Calculated properties

With r²SCAN+rVV10 with HSE06 band edges, we obtain for Fm-3m BaO(100) on Fm-3m SrSe(100) a valence band offset ΔEv (positive if lower in SrSe) of -0.623 eV and a conduction band offset ΔEc (positive if lower in SrSe) of -0.337 eV.
With r²SCAN+rVV10, we obtain for R-3m NaErS2(10-14) on Fd-3m Ge(110), fit 2 an ideal work of separation of 0.518 J/m2, a minimum distance across the interface d_min of 2.49 Å and an interfacial dipole energy of -0.969 eV.
With DFT-r2SCAN, we obtain for the Hf2TiN2(001) surface in Immm a WF of 3.6 eV.
Calculations on Fm-3m CsF(100) deposited on Cmcm KCuO2(010) with r²SCAN+rVV10 yield an ideal work of separation of 0.430 J/m2, a minimum distance across the interface d_min of 2.46 Å and an interfacial dipole energy of 0.465 eV.